- VCo4Be3 (P4/mmm): DFT (r2SCAN) crystal elongation from the Wulff construction 1, Wulff shape flatness 1.03, Wulff-shape surface energy Σγ_hkl A_hkl/ΣA_hkl 3.218 J/m², formation energy of a 5 nm nanoparticle -0.022 eV/atom, Wulff shape sphericity Ψ 0.95
- Li3La4Bi8 (P-4m2): r2SCAN+rVV10 G-modulus 28 GPa, elastic modulus (E) 69 GPa
- Bi2NiO6 (P42/mnm): r2SCAN+U+rVV10 volumetric mass density 8.47 g/cc, E_hull (compound itself excluded from the hull) 17 meV/atom
- KSr4(BO3)3(010) surface (Ama2): DFT (r2SCAN) surface energy per unit area 0.82 J/m²